Sr2FeNiO6 (Fm-3m), neutral V_Fe defect, 40-atom simulation cell by HSEsol (remark: doubtful) → net spin moment of the cell 15.38 μB
Nb2MoCN2 (P3m1), Pb_Nb defect (next to 3 C and 3 N), 1-in-8 replacement by r2SCAN+rVV10+SOC → substitution energy 6.73 eV
SrMg2Pt(001) (Cmcm), 16.2 Å thick film by vdW-DF-C09 → density of states within about 0.2 eV of the Fermi level 0.490 states/eV per atom
CsIrS2(11-20) (P6_3/mmc), 9.4 Å thick film by HSE06 (remark: doubtful: it includes the strain energy of another functional's geometry) → surface energy 0.63 J/m2
Fe2Ge3 (P-4c2), neutral V_Ge defect (5-fold site), 40-atom simulation cell by PBEsol → net spin moment of the cell 3.926 μB, largest spin moment on one atom 1.209 μB
In4AlP2Sb3(100) (C2), 9.7 Å thick film by HSE12s+SOC → calculated smallest direct gap 1.442 eV
LaZrTaN3 (P2_1/m), neutral V_La defect, 24-atom simulation cell by PBEsol → density of states within about 0.4 eV of the Fermi level 0.371 states/eV per atom
Tl2ReCl6(111) (Fm-3m), 11.2 Å thick film by BLYP (remark: not the ground state) → electron affinity 4.43 eV
Sb8Te3 (C2/m), neutral N_i defect, antimony-rich, 33 atoms/cell by PET-OMAD-S (machine-learned potential) (remark: doubtful: it includes the strain energy of another functional's geometry) → defect formation energy 2.13 eV
In4GaAl2As7 (P1), neutral Al_As defect (site 7 of 7), 28-atom simulation cell by PBEsol (remark: doubtful) → net spin moment of the cell 0.288 μB, largest spin moment on one atom 0.038 μB
rock-salt GaN(110), 7.5 Å thick film by r²SCAN → work function 4.79 eV; vs experiment: GaN (P63mc): work function = 4.1 eV
Ir3PtGa4(110) (P4/mmm), 10.3 Å thick film by HSE06 → density of states within about 0.2 eV of the Fermi level 0.241 states/eV per atom
Lu2Ir2O7 (Fd-3m) by LDA → density of states within about 0.4 eV of the Fermi level 0.459 states/eV per atom
Zr2TaFe (P4mm) by PET-OMat-S (machine-learned potential) → bulk modulus 114 GPa
Nb2RhCo2 (P4/mbm) by SevenNet-0 (machine-learned potential) → elastic constant C44 41.32 GPa, Poisson's ratio (Hill average) 0.430, longitudinal speed of sound in a polycrystal 5.215 km/s, transverse speed of sound in a polycrystal 1.825 km/s, elastic Debye temperature 253.8 K
IrCuIn4 (Fmmm) by r²SCAN → density of states within about 0.4 eV of the Fermi level 0.486 states/eV per atom
rhombohedral BaBiO3 (R-3), Au_Bi defect (site 2 of 2), 1-in-6 replacement by HSE06 (remark: doubtful) → calculated widest gap near the Fermi level 0.866 eV
LaAuS2 (R-3m), Pt_Au defect, 1-in-7 replacement by N12-SX → calculated widest gap near the Fermi level 1.702 eV, calculated gap between filled and empty levels 1.337 eV, net spin moment of the cell 1 μB, largest spin moment on one atom 0.682 μB
BiSbSe2Te (R3m), 2D sheet, 2 monolayers by LDA → ionization energy 5.64 eV
WPt5(10-10) (R32), 5.5 Å thick film by HSE06 → calculated band gap 0.00 eV
CoAl11 (P-3m1), neutral B interstitial, 48-atom cell by PBEsol+DMFT → largest lasting moment of a d shell in the paramagnet 0.353 μB, largest instantaneous moment of a d shell 1.367 μB
TaTiNb2Zn12 (I4/mmm) by r2SCAN+rVV10 → volume 14.6 Å³/atom
Y3ScAl4 (Im-3m) by SevenNet-0 (machine-learned potential) → energy of formation -0.43 eV/atom
Sr2NiGe (R3m), neutral Ni_Ge defect, 28-atom simulation cell by PBEsol → density of states within about 0.4 eV of the Fermi level 0.862 states/eV per atom